Calculated properties

Compound  Space group  Method  Theoretical density [g/cm³]  E$_{compound}$ − E$_{competing}$ phases [meV/atom]  Cohesive energy [eV per atom]  measured
Ca$_{2}$V$_{3}$O$_{8}$  C2/m, monoclinic  r2SCAN+rVV10  3.89  34  6.20  -
KSr$_{4}$(BO$_{3}$)$_{3}$  Ama2, orthorhombic  r²SCAN  4.13  -31  6.06  density 4.143 g/cm³ (powder, X-ray density, X-ray diffraction)